According to r2SCAN, an O atom (bonded to 2 Ga and 1 Zn; 2.85 Å from the defect) at interstitial H (charge -1; as H on metal; nearest metals Zn at 1.7 Å, Zn at 1.7 Å, Zn at 3.2 Å, Ga at 3.3 Å and Ga at 3.3 Å) in non-crystalline Ga-Zn oxide of metal composition Ga:Zn = 1:1 (remark: not checked against measurements; a learned potential made the glass; usually not the lowest form at this charge; without the cell's charged background, about 0.2 eV higher per unit of positive charge; with the core hole its sign may differ) has an O 1s binding energy shift without final-state effects, relative to the O average in the defect-free film of 0.06 eV and an O 1s binding energy shift in the initial-state approximation, relative to the same atom without the defect of -0.03 eV.